Computed values

According to r2SCAN, monoclinic P21/c Hf₀.₅Zr₀.₅O₂ with 18.8% cation-site Cr doping and 4.69% of O sites vacant for charge compensation (0 GPa, Hf₁₃Zr₁₃Cr₆O₆₁ quasirandom supercell, single configuration) (remark: not checked against measurements) has an intermediate pseudocubic lattice parameter of 5.114 angstrom and a maximum pseudocubic lattice parameter of 5.281 angstrom.